## initially bare tetragonal SrTiO3(001), SrO-ended, after adsorbing 9.9 HBr per nm², 1.21 nm² cell
HSE06//r2SCAN+rVV10 results
remark: a lower structure may exist; a rebuilt layer, which a real surface needn't reach
shift of the vacuum level from the unmodified surface (against the potential deep in the slab): 4.59 eV

## initially adsorbate-free Ru(0001) slab with Br added at an areal density of 1.3 nm⁻², recoil ejection of Br from the surface, primary knock-on atom Br in the topmost position, 3 Br–Ru bonds to the slab, directed along the normal toward vacuum, 0.76 nm² cell, 0 K
RPBE on r2SCAN geometries results
remark: the same calculation in r2SCAN missed its lab check on differences between elements' cohesive energies
frozen-atom removal energy (to take neutral Br far away with every atom frozen): 3.12 eV